DFT results

Crystal & System & Theory & Remark & ⁶⁷Zn quadrupole coupling constant (C_Q) [MHz] \\
\hline
low-density a-InGaZnO$_{4}$ model with ρ = 5.53 g·cm⁻³ & Zn atom (bonded to 4 O; 3.73 Å from the defect) at an O vacancy (charge +2; the missing O was bonded to 2 Ga and 3 Zn; nearest metals Zn at 2.1 Å, Ga at 2.2 Å, Zn at 2.4 Å, Zn at 2.4 Å and Ga at 2.8 Å) & LAK on r2SCAN geometries & such values missed their lab check; a learned potential made the glass; includes a lasting rearrangement of the glass; the sign means little, as η is near 1 & 17.5 \\